Computed values

Q: What does r2SCAN+rVV10 give for the reaction Si-O + H2O → Si-OH + H-O of one molecule with one Si-O bond in amorphous SiO2 of ordinary density, built by bond switching (mean over 3 typical bonds) (remark: barely checked against measurements; the glass is a bond-switching model; probably about 0.2 eV too low, to judge by coupled cluster on molecules; at some sites the attacked bond doesn't fully break; at some sites a higher saddle may lie on the way)?
A: The transition-state energy (relative to the free gas and the empty glass) is 1.53 eV and the activation barrier (from the molecule's lowest state beside the bond) is 1.99 eV.

Q: What does DFT-r2SCAN give for an O atom (bonded to 3 In and 1 Zn at 2.05 to 2.45 Å) in amorphous phase of In-Ga-Zn-O with 3:1:2 cation stoichiometry (no defects, quench #2) (remark: such values missed their lab check; a learned potential made the glass)?
A: The quadrupole coupling C_Q of ¹⁷O is -2.50 MHz and the field-gradient asymmetry η is 0.84.

Task: estimate the DFT-r2SCAN result for a Ga atom (bonded to 5 O; to 4 O without the defect; 2.36 Å from the defect) at interstitial H (charge -1; as a hydroxyl; nearest metals Ga at 2.4 Å, Zn at 2.6 Å, In at 3.0 Å, Ga at 3.1 Å and Zn at 3.3 Å) in amorphous phase of In-Ga-Zn-O with 1:3:2 cation stoichiometry (remark: such values missed their lab check; a learned potential made the glass; metals trap two of the electrons, and in HSE06 such forms are almost never as stable as charge +1; includes a lasting rearrangement of the glass).
Answer: quadrupole coupling C_Q of ⁷¹Ga 15.2 MHz and field-gradient asymmetry η 0.78

Q: What does DD-RSH-CAM give for Ge on Sc's site in cubic Sc2O3 (Ia-3) (on the 8a site with 6 O neighbours at a mean 2.12 Å) (remark: the host's gap may be too wide; this method missed its lab check)?
A: The transition level above valence band (+1/-1) is 5.21 eV and the transition level below conduction band (+1/-1) is 2.06 eV.

Task: estimate the r2SCAN+rVV10 result for wurtzite Al0.75Sc0.25N with 8.33% La on the cation sublattice ((0001) growth plane, +1% biaxial strain, disorder represented by a single quasi-random Al32Sc12La4N48 supercell) (remark: not checked against measurements).
Answer: lattice constant a 3.325 Å and lattice constant c 5.040 Å

Task: estimate the rev-vdW-DF2 result for an ordered monolayer of the phosphonic acid C8H19O3P (R-PO(OH)2 → RPO3* + H2, R = octyl) on Co(0001) (clean surface) (molecules packed at 3.81 per nm², 1 to a cell) (remark: this kind of calculation missed its lab check; such tilts were far too large).
Answer: tilt of the tails from the surface normal 47 degrees

Task: estimate the LAK on r2SCAN geometries result for an In atom (with a share of the trapped electrons; neighbours O at 2.10, 2.16 and 2.25 Å; nearest metal In at 2.81 Å; 2.71 Å from the defect) at interstitial H (charge -1; as a hydroxyl; nearest metals Zn at 2.4 Å, Zn at 2.5 Å, In at 2.7 Å, In at 2.8 Å and Ga at 3.2 Å) in amorphous InGaZnO4 generated with a cooling rate of 270 K/ps (remark: such values missed their lab check, which had only other elements; a learned potential made the glass; metals trap two of the electrons, and in HSE06 such forms are almost never as stable as charge +1).
Answer: quadrupole coupling C_Q of ¹¹⁵In -379 MHz and field-gradient asymmetry η 0.60

Q: What does DFT-PBEsol give for polar orthorhombic (Pca21) ZrO2 with N on 3.12% of the anion sites and compensating vacancies on 1.56% of the O sites (stress-free, Zr32O61N2 cell, uniform polarization reversal with oxygen crossing the cation planes, through Pbcm) (remark: the same calculation in r2SCAN+rVV10 missed its lab check; real films switch at far lower fields)?
A: The intrinsic coercive field from the path's steepest slope (forward) is 16.1 MV/cm and the intrinsic coercive field from the path's steepest slope (backward) is 15.5 MV/cm.

Task: estimate the RPBE//rev-vdW-DF2 result for SiCl(CH3)3(ads) → Si(CH3)3(ads) + Cl(ads) on the W(110) surface.
Answer: energy of the transition state relative to the gas-phase reactant 0.93 eV

Q: What does rev-vdW-DF2 give for the reaction tmeda* → CH3N(CH3)CH2CHN(CH3)CH3* + H* on Ni-terminated δ-Ni2Si(100) (axes b < a < c) (tmeda: tetramethylethylenediamine) (remark: this method missed its lab check)?
A: The activation barrier from the adsorbed reactant is 1.18 eV and the energy of the transition state relative to the gas-phase reactant is -1.29 eV.

Task: estimate the DFT-r2SCAN result for a Ga atom (bonded to 5 O; 3.43 Å from the defect) at interstitial H (charge +1; as a hydroxyl; nearest metals In at 2.7 Å, In at 2.8 Å, In at 2.8 Å, In at 3.0 Å and In at 3.0 Å) in amorphous In-Ga-O with In:Ga = 3:1 (remark: not checked against measurements; a learned potential made the glass; includes a lasting rearrangement of the glass; without the cell's charged background, about 0.2 eV higher per unit of positive charge; with the core hole its sign may differ).
Answer: initial-state Ga 1s binding-energy shift (relative to its element's mean in the defect-free film) 0.03 eV and initial-state Ga 1s binding-energy shift (relative to the same atom without the defect) 0.04 eV

Task: estimate the PBEsol ΔSCF on r2SCAN+rVV10 geometries result for a surface Ir atom (bonded to 9 Ir, and to Si of the adsorbate; level with the adsorbate-free surface's top heavy atom; one of 2 alike) beside reacted SiBr4 (split into Br2Si (on Ir) and 2 × Br (on Ir)) on adsorbate-free Ir (111) facet (coverage = 0.98/nm2) (remark: its lab check passed, but had no case like this; other products may be lower).
Answer: core-level Ir 4f7/2 binding energy (from the Fermi level, calibrated to one measured line) 60.41 eV and core-level Ir 4f7/2 binding-energy shift (relative to the substrate's own line) -0.39 eV

Task: estimate the r2SCAN+rVV10 result for the reaction AlMe2(OiPr) → AlMe(OiPr)* + Me* (AlMe2(OiPr) = isopropoxodimethylaluminium) at a full inhibitor layer of butanethiol (bound by BuSH → C4H9S* + ½ H2; 5.7 per nm²), less one molecule per cell, on bare (0001) face of ruthenium (A = 1.57 nm² per cell).
Answer: reacting Al-C distance at the transition state 2.62 Å, reacting Al-Ru distance at the transition state 2.44 Å and reacting C-Ru distance at the transition state 2.17 Å

Q: What does rev-vdW-DF2 give for Ta(CH3O)3(NH2)* → Ta(CH3OH)(CH3O)2(NH)* on the N-terminated ε-TaN(10-11) surface?
A: The N-H distance in the transition state (breaking bond) is 1.38 Å, the O-H distance in the transition state (forming bond) is 1.16 Å, the magnitude of the transition state's imaginary frequency (rigid slab) is 1003 cm-1, the net Bader charge on the adsorbate in the transition state is -0.11 e and the zero-point correction to the forward barrier is -0.15 eV.

Task: estimate the PBEsol ΔSCF on r2SCAN+rVV10 geometries result for an N atom (in C2H6N; bonded to 2 C, and to 2 La of the surface) of the adsorbed product of the step SiMe3(NMe2) → SiMe3* + NMe2* on clean h-La2O3(0001) surface (coverage = 0.83/nm2) (remark: not checked against measurements; the product may have lower forms; a little less sure, as it converged slowly).
Answer: core-level N 1s binding-energy shift (relative to N bonded to 2 C and Si in gaseous SiMe3(NMe2)) -2.08 eV

Task: estimate the RPBE//rev-vdW-DF2 result for the reaction Si(CH3)2(N(C(CH3)(NCH3))(CH3))* → Si(CH3)(N(C(CH3)(NCH3))(CH3))* + CH3* on Ni(111) (remark: not checked against measurements).
Answer: reaction energy (each species adsorbed separately) 0.11 eV

Task: estimate the HSE06 on r2SCAN geometries result for an O atom (bonded to 1 In and 2 Zn; 3.18 Å from the defect) at an O vacancy (charge 0; the missing O was bonded to 1 In and 2 Zn; nearest metals In at 1.7 Å, Zn at 1.7 Å, Zn at 2.6 Å, In at 3.5 Å and In at 3.6 Å) in amorphous In-Zn-O with In:Zn = 5:1 (remark: such values missed their lab check; a learned potential made the glass).
Answer: quadrupole coupling C_Q of ¹⁷O 4.43 MHz

Q: What does transition-state theory on r2SCAN+rVV10 (no better than guessing on published processes) give for the initial uptake of tricarbonyl(trimethylenemethane)ruthenium after the inhibitor benzenethiol (100 Pa; a full layer wherever it stays) on uncovered TiN(100) compared with amorphous SiO2 having an OH density of 4.1 nm⁻² (partial pressure of the precursor: 10 Pa) (remark: this method missed its lab check on sticking probabilities; first steps on ideal surfaces, not a film's selectivity; one patch of a glass that a learned potential made; the limits are for a further step that takes 1 s or no time; the reference surface relaxed to a lower form; the slab has a lower form; this approach missed its lab check on selectivity; uptake on TiN(100) is rough)?
A: The lower limit of log10 of the uptake rate on TiN(100) over that on SiO2 (150 °C) is -10.7, the lower limit of log10 of the uptake rate on TiN(100) over that on SiO2 (250 °C) is -8.8, the lower limit of log10 of the uptake rate on TiN(100) over that on SiO2 (350 °C) is -7.5, the upper limit of log10 of the uptake rate on TiN(100) over that on SiO2 (150 °C) is -8.2, the upper limit of log10 of the uptake rate on TiN(100) over that on SiO2 (250 °C) is -5.2 and the upper limit of log10 of the uptake rate on TiN(100) over that on SiO2 (350 °C) is -2.5.

Q: What does r2SCAN+rVV10 give for the (001) surface of tetragonal (P42/nmc) ZrO2 (indexed on the primitive cell, with water at a chemical potential of -1.0 eV from a free molecule's energy at 0 K, lowest termination found) (remark: not checked against measurements)?
A: The water coverage is 7.7 H2O per nm².

Q: What does LAK on r2SCAN geometries give for a Zn atom (neighbours O at 1.83, 1.90 and 2.03 Å; H at 1.68 Å; nearest metal Zn at 2.71 Å; 1.68 Å from the defect) at interstitial H (charge 0; as H on metal; nearest metals Zn at 1.7 Å, Zn at 1.8 Å, Zn at 3.0 Å, Zn at 3.1 Å and Zn at 3.3 Å) in amorphous Ga-Zn-O with Ga:Zn = 1:5 (remark: a learned potential made the glass; this form is never the stable one in HSE06)?
A: The net s spin on the atom (in its PAW sphere) is -0.014 electrons, the net p spin on the atom (in its PAW sphere) is 0.010 electrons and the net d spin on the atom (in its PAW sphere) is 0.096 electrons.

Task: estimate the PBEsol on HSE06 geometries result for an interstitial tungsten atom in baddeleyite-type HfO2 (charge +1, spin 1/2, about C1 symmetry, nucleus: O with 4 Hf at 2.13 to 2.35 Å, 2.85 Å from the atom with the most spin).
Answer: isotropic ¹⁷O hyperfine coupling a -27.7 MHz, axial ¹⁷O hyperfine coupling b (A∥ = a + 2b) -7.06 MHz, quadrupole coupling eQVzz/h of ¹⁷O 0.56 MHz and net spin on the atom (in its Voronoi cell) 0.063 electrons

Task: estimate the rev-vdW-DF2//r2SCAN+rVV10 result for adsorbed NF3 on clean AlN(10-10) (intact molecule, surface coverage 1.08 nm^-2) (remark: not checked against measurements; at best metastable, as a reacted form is lower in r2SCAN+rVV10).
Answer: adsorption energy (negative if bound) -0.38 eV

Task: estimate the r2SCAN on HSE06 geometries result for a vacancy of Mg next to a vacancy of Mg in MgO (Fm-3m) (charge -2, spin 1, about D2h symmetry, nucleus: Mg with 6 O at 2.04 to 2.16 Å, 2.11 Å from the atom with the most spin, mean of 4 alike) (remark: the isotropic part lacks core polarization).
Answer: isotropic ²⁵Mg hyperfine coupling a 1.28 MHz and axial ²⁵Mg hyperfine coupling b (A∥ = a + 2b) -0.11 MHz

Q: What does r2SCAN+rVV10 give for an adsorbed antimony cluster of 6 atoms on single-layer MoS2 (energetically preferred 3D or upright adsorption geometry)?
A: The shortest Sb-Sb distance within the cluster is 2.85 Å, the shortest distance to a surface S atom is 3.60 Å, the net Bader charge on the cluster is 0.18 e, the net Hirshfeld spin moment on the cluster is 0.0 μB and the adhesion energy against the free cluster frozen in this shape (positive if bound) is 0.89 eV.

Q: What does scalar-relativistic CCSD(T) give for the Pd–Pd pair (neutral atoms, isolated) (lowest electronic state found, relative to the separated-atom limit) (remark: not checked against measurements)?
A: The interaction energy (1.6 Å apart) is 13.27 eV, the interaction energy (1.8 Å apart) is 4.385 eV, the interaction energy (2 Å apart) is 0.943 eV, the interaction energy (2.2 Å apart) is -0.354 eV and the interaction energy (2.4 Å apart) is -0.742 eV.

Q: What does DFT-PBEsol give for the (21-30)-plane 180° domain wall of wz-GaN (IDB* wall with one kink per 2.5 unit cells, moving by kink propagation, +5% biaxial strain in the basal plane) (remark: not checked against measurements)?
A: The wall energy is 262.9 mJ/m², the barrier for the whole wall to move one step is 140.9 mJ/m² and the change in polarization across the wall is 234.3 μC/cm².

Q: What does DFT-r2SCAN give for an O atom (bonded to 1 In and 3 Zn; 2.63 Å from the defect) at an O vacancy holding one H (charge +1; as H on metal; the missing O was bonded to 1 In and 2 Zn; nearest metals Zn at 1.8 Å, In at 2.0 Å, Zn at 2.8 Å, Zn at 2.9 Å and Zn at 3.0 Å) in amorphous In-Ga-Zn oxide (In:Ga:Zn = 1:1:2) (remark: such values missed their lab check; a learned potential made the glass; the sign means little, as η is near 1)?
A: The quadrupole coupling C_Q of ¹⁷O is 1.73 MHz and the field-gradient asymmetry η is 0.92.

Q: What does DFT (LDA) give for wurtzite AlN with 16.7% Er on the cation sublattice (zero stress, one Al40Er8N48 SQS supercell, best unconstrained minimum-energy path found for switching 48 f.u.) (remark: not checked against measurements)?
A: The switching barrier is 71.0 meV per formula unit.

Q: What does B2GP-PLYP-D3(BJ)//ωB97X-D3(BJ) give for gaseous AsH2(CF3) (name: (trifluoromethyl)arsine) (remark: not checked against measurements; the ion is at best metastable)?
A: The adiabatic electron affinity is -0.29 eV and the anion vertical detachment energy is 1.27 eV.

Q: What does rev-vdW-DF2 give for RhF5 adsorbed on RhSi(011) (MnP type, b < a < c setting) with Si termination (remark: this method missed its lab check on binding energies)?
A: The harmonic free energy of adsorption at 10 Pa (200 °C) is -5.33 eV, the harmonic free energy of adsorption at 10 Pa (300 °C) is -5.04 eV and the harmonic free energy of adsorption at 10 Pa (400 °C) is -4.76 eV.

Task: estimate the PBEsol on r2SCAN geometries result for C on O's site (0.8 Å outside the electrode's outer plane; nearest its centre are C at 0.0 Å, N at 1.3 Å and Ti at 1.9 Å) in a stack of TiN(001)/m-ZrO2(010)/TiN(001) stack with 5.5 extra O atoms per nm² (remark: atoms' shifts narrowly missed their lab check; one small model of the interface; includes a wider rearrangement of the stack; atoms move off their sites).
Answer: initial-state Ti 2p binding-energy shift caused by the defect (one atom 3.2 Å from the defect's centre) -0.61 eV, initial-state N 1s binding-energy shift caused by the defect (one atom 3.3 Å from the defect's centre) -0.23 eV, initial-state O 1s binding-energy shift caused by the defect (one atom 3.3 Å from the defect's centre) 0.14 eV and initial-state N 1s binding-energy shift caused by the defect (one atom 3.5 Å from the defect's centre) 0.10 eV

Task: estimate the PBE0-D3(BJ) result for the gas-phase reaction Mo(EtCp)2H2 → Mo(EtCp)H2 + EtCp.
Answer: shortest Mo-C distance to the leaving ligand in the reactant 2.226 Å, longest Mo-C distance to the leaving ligand in the reactant 2.336 Å, total Wiberg-Mayer bond order to the leaving ligand 1.71, Bader charge on the leaving ligand in the reactant -0.38 e and electronic dissociation energy to unrelaxed fragments 592 kJ/mol